{"compound": "AlB (aluminum boride)", "space_group": "R3m", "method": "r2SCAN", "magnetic moment [μB/atom]": 0.0}
{"compound": "intermetallic Sc3Rh4Cu", "space_group": "R-3m", "method": "r2SCAN", "magnetic moment [μB/atom]": 0.0}
{"compound": "Bi3FeO7 (bismuth iron oxide)", "space_group": "Imma", "method": "r2SCAN", "magnetic moment [μB/atom]": 0.0}
{"compound": "Pt3Se4", "space_group": "R-3m", "method": "r2SCAN", "magnetic moment [μB/atom]": 0.0}
{"compound": "forsterite (magnesium orthosilicate)", "space_group": "Pnma", "method": "r2SCAN", "magnetic moment [μB/atom]": 0.0}
{"compound": "Bi6Zn2Ru8O27", "space_group": "C2", "method": "r2SCAN", "magnetic moment [μB/atom]": 0.0}
{"compound": "orthorhombic lutetium manganite", "method": "r2SCAN+U", "magnetic moment [μB/atom]": 0.8}
{"compound": "ZnGaPS", "space_group": "R3m", "method": "r2SCAN+rVV10", "magnetic moment [μB/atom]": 0.0}